Calculated properties

[DFT (r2SCAN)] MgNi2O3 (space group Immm): ΔH_f = -1.78 eV/atom
[r2SCAN+rVV10] HfSe3 (space group P21/m): ΔH_f = -1.17 eV/atom